Computed values

| compound | symmetry | case | experiment | method | calculated largest energy gap near the Fermi level [eV] | calculated ε(lowest unoccupied) − ε(highest occupied) [eV] |
|---|---|---|---|---|---|---|
| orthorhombic antimony sulfoiodide (SbSI) | Pnma, No. 62 | Se_S center, 1 of 8 replaced | undoped SbSI (paraelectric, Pnma): optical gap = 1.95 eV (300 K, optical absorption edge) | GLLB-SC | 2.672 | 2.672 |
| orthorhombic ordered Ge0.375Si0.625 | Amm2, No. 38 | neutral Ge_i center, 32-site supercell | - | r²SCAN | 0.643 | 0.000 |
| trigonal WMoP2Cl2 | P3m1, No. 156 | - | - | B3LYP | 1.541 | 1.541 |
| trigonal Ge2SbAsTe5 | P3m1, No. 156 | neutral V_Ge center (site 2 of 2), 36-site supercell | - | rev-vdW-DF2 | 0.358 | 0.000 |
| Na3In2CoO6 | C2/m | - | - | HSE06 | 4.039 | 4.039 |
| Hg2CdTe3 | C2 | neutral Cd-on-Hg antisite, under -1.2% of biaxial strain in the (001) plane (on the ordered crystal's own axes), 24-atom cell | - | GLLB-SC | 1.111 | 1.111 |
| orthorhombic ordered Hf0.75Zr0.25O2 | Pmm2, No. 25 | Si_Hf center (site 2 of 2), 1 of 6 replaced | - | optB88-vdW | 4.081 | 4.081 |
| antifluorite potassium sulphide | - | - | - | PBEsol | 2.276 | 2.276 |